First-principles data

orthorhombic ordered Si₀.₅Ge₀.₅ (Pmna, No. 53), [100]–[010] shear strain: +1.5%
functional: DFT-PBE
lowest optical phonon at the zone centre (negative if imaginary): 72.33 cm⁻¹

tetragonal CuAlCl₄ (copper(I) tetrachloroaluminate) (P-42c, No. 112), uniaxial strain ε = +1% along [001]
functional: DFT-PBEsol
lowest optical phonon at the zone centre (negative if imaginary): 51.35 cm⁻¹
mean electronic relative permittivity: 3.175
long-wavelength refractive index (mean over directions): 1.782
birefringence (extraordinary less ordinary index): 0.050

rhombohedral AlN₅Sc₂Y₂ (R3m, No. 160)
functional: PET-OMAD-S (machine-learned potential)
lowest optical phonon at the zone centre (negative if imaginary): 102.0 cm⁻¹

ZrO2 (P42/nmc)
functional: rigid-ion Morse (force field)
remark: doubtful
lowest optical phonon at the zone centre (negative if imaginary): 211.3 cm⁻¹

NbSe2, sheet, +1.5% biaxial strain in its plane
functional: DFT-PBE
lowest optical phonon at the zone centre (negative if imaginary): 120.6 cm⁻¹

fluorite-type scandium dihydride (Fm-3m, No. 225), (001) biaxial strain, ε = +1%
functional: PET-OMAD-S (machine-learned potential)
lowest optical phonon at the zone centre (negative if imaginary): 1028 cm⁻¹

dolomite C₂CaMgO₆ (R-3, No. 148)
functional: DFT-PBEsol
lowest optical phonon at the zone centre (negative if imaginary): 150.8 cm⁻¹
mean electronic relative permittivity: 2.808
long-wavelength refractive index (mean over directions): 1.676
birefringence (extraordinary less ordinary index): -0.190
lab value: refractive index = 1.61 (dolomite, powder, mean index), size of the birefringence = 0.179 (dolomite, at 589 nm, uniaxial negative)

trigonal ordered Mg₀.₁Cd₀.₁Zn₀.₈O (P3m1, No. 156)
functional: DFT-PBEsol
lowest optical phonon at the zone centre (negative if imaginary): 31.17 cm⁻¹

orthorhombic ordered Mg₀.₅Zn₀.₅SnO₃ (Pmc2₁, No. 26)
functional: rigid-ion Morse (force field)
lowest optical phonon at the zone centre (negative if imaginary): 17.72 cm⁻¹

hexagonal MoN₂Zr (P-6m2, No. 187), (0001) biaxial strain, ε = -0.5%
functional: DFT-PBEsol
lowest optical phonon at the zone centre (negative if imaginary): 133.6 cm⁻¹

RuNi (P4/mmm)
functional: DFT-PBEsol
lowest optical phonon at the zone centre (negative if imaginary): 186.5 cm⁻¹

trigonal ordered Ge₀.₂₅Si₀.₇₅ (P3m1, No. 156), (0001) biaxial strain, ε = +1.5%
functional: DFT-PBE
lowest optical phonon at the zone centre (negative if imaginary): 86.56 cm⁻¹

rhombohedral ordered Ga₁.₅Al₀.₅O₃ (R3, No. 146)
functional: DFT-PBEsol
lowest optical phonon at the zone centre (negative if imaginary): 165.2 cm⁻¹
mean electronic relative permittivity: 4.061
long-wavelength refractive index (mean over directions): 2.015
birefringence (extraordinary less ordinary index): -0.027

BiSbTe₃, sheet
functional: PET-OMAD-S (machine-learned potential)
lowest optical phonon at the zone centre (negative if imaginary): 40.60 cm⁻¹

tetragonal IrS₆Sr₂Ti (I4/m, No. 87)
functional: MACE-MPA-0 (machine-learned potential)
lowest optical phonon at the zone centre (negative if imaginary): -186.8 cm⁻¹

rhombohedral ordered Hg₀.₅Zn₀.₅Te (R3m, No. 160)
functional: Stillinger-Weber (force field)
lowest optical phonon at the zone centre (negative if imaginary): 45.28 cm⁻¹

orthorhombic TiSiO₄ (titanium orthosilicate) (Cmmm, No. 65), (001) biaxial strain, ε = +1%
functional: PET-OMat-S (machine-learned potential)
lowest optical phonon at the zone centre (negative if imaginary): 70.20 cm⁻¹

Cd2SSe (R3m)
functional: PBE+D3
lowest optical phonon at the zone centre (negative if imaginary): 33.24 cm⁻¹

trigonal Ga₂SiTe (P3m1, No. 156), +2% biaxial strain parallel to (0001), zero out-of-plane strain
functional: PBE+D3(BJ)
lowest optical phonon at the zone centre (negative if imaginary): 43.59 cm⁻¹

rhombohedral BiIn₄P₂Sb (R3m, No. 160)
functional: MACE-MPA-0 (machine-learned potential)
lowest optical phonon at the zone centre (negative if imaginary): 25.25 cm⁻¹

orthorhombic HfO₆Ti₂ (C222, No. 21)
functional: DFT-PBE
lowest optical phonon at the zone centre (negative if imaginary): 14.83 cm⁻¹
mean electronic relative permittivity: 3.237

WHfSi2 (P-6m2)
functional: DFT-PBE
lowest optical phonon at the zone centre (negative if imaginary): 106.8 cm⁻¹

wurtzite aluminum arsenide
functional: PBE+D3(BJ)
lowest optical phonon at the zone centre (negative if imaginary): 66.85 cm⁻¹

tetragonal PTO, uniaxial strain ε = +1.6% along [110]
functional: DFT-PBEsol
lowest optical phonon at the zone centre (negative if imaginary): 73.38 cm⁻¹